First-principles data

Mo(CH₂CHCH₂)(CO)₂* fragmentation step giving Mo(CH₂CHCH₂)(CO)* + CO* on an Mo(321) slab | harmonic transition-state theory on optB88-vdW//rev-vdW-DF2 (remark: the same calculation in rev-vdW-DF2 missed its lab check on barriers; the saddle has no imaginary mode on a rigid slab) | log10 of the forward rate constant in s⁻¹ at 200 °C: 6.8 | log10 of the forward rate constant in s⁻¹ at 300 °C: 7.8 | log10 of the forward rate constant in s⁻¹ at 400 °C: 8.5 | log₁₀(k_−1/s⁻¹), reverse step, per site with θ = 1 for each reacting adsorbate, T = 300 °C: 6.8